Al(N(CH3)2)3Cl* → Al(N(CH3)2)3* + Cl* on the Al-terminated γ-TiAl(110) surface | rev-vdW-DF2 | d(Al–Cl) at the transition state for the bond being cleaved 2.95 Å | magnitude of the imaginary frequency at the transition state in the rigid-slab approximation 78 cm⁻¹ | q_ads(TS), net Bader charge -1.28 e | zero-point energy correction to the forward activation energy -0.06 eV